Formula; Method; Remark; Energy difference between the permeation transition state and the physisorbed state [eV]
one HF molecule on free-standing graphene with a four-atom hole (one C and its three neighbours); HSE06-D3(BJ) on r2SCAN+rVV10 geometries; "r2SCAN+rVV10 missed its lab check on the few such cases measured; assumes that the spin changes freely; partly strain, at r2SCAN+rVV10's lattice constant"; 2.20